DFT results

We ran a collision-limit estimate on PBE0-D3(BJ) on the gas-phase reaction Ga(NMe2)2(OH) → Ga(NMe2)2 + OH (remark: not checked against measurements) and found that its upper bound on log10(k∞/s⁻¹) at 200 °C is -28.5, its upper bound on log10(k∞/s⁻¹) at 300 °C is -20.4 and its upper bound on log10(k∞/s⁻¹) at 400 °C is -14.8.
When the gas-phase reaction BH2(OSiMe3) → BH2 + OSiMe3 is calculated with a collision-limit estimate on PBE0-D3(BJ) (remark: not checked against measurements), the upper bound on log10(k∞/s⁻¹) at 200 °C is -49.8, the upper bound on log10(k∞/s⁻¹) at 300 °C is -37.8 and the upper bound on log10(k∞/s⁻¹) at 400 °C is -29.4.